Calculated properties

LaRhPt2Ga4 (#166) / r2SCAN meta-GGA / states at Fermi level with spin-orbit coupling: 0.33 per eV per atom
BaSr5Au4 (#12) / r2SCAN meta-GGA / states at Fermi level with spin-orbit coupling: 0.63 per eV per atom
Sr2IrGa3 (#194) / r2SCAN meta-GGA / states at Fermi level with spin-orbit coupling: 0.42 per eV per atom
Fr2CrI6 (#225) / r2SCAN+U+rVV10 / states at Fermi level with spin-orbit coupling: 0.90 per eV per atom
Mg4Pd2PtAg (#166) / r2SCAN meta-GGA / states at Fermi level with spin-orbit coupling: 0.32 per eV per atom
CsUZrTe5 (#51) / r2SCAN+rVV10 / states at Fermi level with spin-orbit coupling: 0.35 per eV per atom
Sc4SbAs2Se (#10) / r2SCAN meta-GGA / states at Fermi level with spin-orbit coupling: 0.27 per eV per atom
CrPd3Au12 (#123) / r2SCAN meta-GGA / states at Fermi level with spin-orbit coupling: 0.37 per eV per atom